Simulation summary

At the r²SCAN level, cadmium strontium oxide (Cd$_{4}$SrO$_{5}$) (I4/m, #87) shows a formation energy from the elements of -1.6 eV atom⁻¹.
At the rev-vdW-DF2 level, Zr$_{3}$SeS$_{5}$ (R3, #146) (remark: doubtful: it includes the strain energy of another functional's geometry) shows a formation energy from the elements of -1.7 eV atom⁻¹.
According to HSE, tin scandium selenide (SnSc$_{2}$Se$_{4}$) (R-3m, #166) (remark: doubtful: it includes the strain energy of another functional's geometry) has a formation energy from the elements of -1.4 eV atom⁻¹.
At the HSE06+D3(BJ) level, W2N3 (P63/mmc) shows a formation energy from the elements of 0.0 eV atom⁻¹.
According to optB86b-vdW, SnTiS$_{3}$Se (Cm, #8) (remark: doubtful: it includes the strain energy of another functional's geometry) has a formation energy from the elements of -0.9 eV atom⁻¹.
At the MACE-MPA-0 (machine-learned potential) level, the Au-In compound Au$_{2}$In$_{3}$ (P-3m1, #164) shows a formation energy from the elements of -0.2 eV atom⁻¹.
At the r²SCAN level, In$_{3}$AsSb$_{2}$ (P-4m2, #115) shows a formation energy from the elements of -0.3 eV atom⁻¹.
According to r²SCAN, tantalum zirconium vanadium nitride (TaZrVN$_{3}$) (P3, #143) has a formation energy from the elements of -1.3 eV atom⁻¹.
According to SCAN, LaIr5Al2 (I4/mmm) (remark: doubtful: it includes the strain energy of another functional's geometry) has a formation energy from the elements of -0.6 eV atom⁻¹.
At the LDA level, Al$_{3}$PAsSb (Cm, #8) (remark: doubtful: it includes the strain energy of another functional's geometry) shows a formation energy from the elements of -0.4 eV atom⁻¹.
At the PET-MAD-S 1.6 (machine-learned potential) level, Al$_{5}$PAs$_{4}$ (Imm2, #44) shows a formation energy from the elements of -0.6 eV atom⁻¹.
According to rVV10, tungsten aluminum boride (WAlB$_{4}$) (P6/mmm, #191) (remark: doubtful: it includes the strain energy of another functional's geometry) has a formation energy from the elements of 0.0 eV atom⁻¹.
At the r2SCAN-L level, hafnium titanium nitride (HfTi$_{5}$N$_{6}$) (P-6m2, #187) shows a formation energy from the elements of -1.8 eV atom⁻¹.
According to RPA@r2SCAN, IrPd (P4/mmm) has a formation energy from the elements of 0.2 eV atom⁻¹.
According to OFR2, the Ag-In compound AgIn$_{2}$ (R-3m, #166) has a formation energy from the elements of 0.1 eV atom⁻¹.
At the LDA level, Zn$_{2}$GeSiN$_{4}$ (I-4, #82) shows a formation energy from the elements of -0.9 eV atom⁻¹.
At the HSE level, barium calcium hydride (Ba$_{2}$CaH$_{6}$) (Fm-3m, #225) shows a formation energy from the elements of -0.4 eV atom⁻¹.
According to vdW-DF-cx, Sr2Pd3Ge (R-3m) (remark: doubtful: it includes the strain energy of another functional's geometry) has a formation energy from the elements of -0.7 eV atom⁻¹.
According to LDA, Zn$_{2}$SiO$_{4}$ (I-42m, #121) (remark: doubtful: it includes the strain energy of another functional's geometry) has a formation energy from the elements of -2.3 eV atom⁻¹. Measurements on Zn2SiO4 (R-3) find a formation enthalpy of -1636.7 kJ/mol (298 K).
At the GGA-PBEsol level, ZrRuNiZn (F-43m) shows a formation energy from the elements of -0.4 eV atom⁻¹.
According to LDA, tungsten boride (WB$_{2}$) (R-3m, #166) has a formation energy from the elements of -0.4 eV atom⁻¹.
At the PET-OMAD-S (machine-learned potential) level, the Ca-Zn-Bi compound CaZnBi (I4/mmm, #139) shows a formation energy from the elements of -0.4 eV atom⁻¹.
At the LDA level, KClF$_{2}$ (P6$_{3}$/mmc, #194) shows a formation energy from the elements of -2.2 eV atom⁻¹.
According to PET-MAD-S 1.6 (machine-learned potential), LiClF$_{2}$ (P6$_{3}$/mmc, #194) has a formation energy from the elements of -1.7 eV atom⁻¹.